Computed values

With r²SCAN, we obtain for cleavage fracture on a (111) plane decorated with P_Ir substitutional defects in iridium in Fm-3m, cubic (P at the cleaved surface after relaxation, P areal density 3.91 nm⁻², i.e. 1 per 4 in-plane primitive cells, uncharged cell, interlayer spacing 2.22 Å at the cut) an E_vac − EF (of the face with P) of 5.2 eV.

With HSE06, we obtain for the Ga_Si–Au_Si complex in silicon (charge -1, spin 1/2, about Cs symmetry, nucleus: Au with 3 Si at 2.36 to 2.39 Å and 1 Ga at 2.65 Å, part of the defect, 2.39 Å from the atom with the most spin) (remark: transition-metal guests' couplings missed their lab check; the orbital term is left out, and may be large) a principal component of the ¹⁹⁷Au HFC tensor with the smallest absolute value of -1.38 MHz, an intermediate-magnitude principal value of the ¹⁹⁷Au hyperfine tensor of -54.0 MHz, an A(¹⁹⁷Au) principal value (largest in magnitude) of -66.7 MHz and a core-polarization contribution to the isotropic ¹⁹⁷Au hyperfine coupling of -5.74 MHz.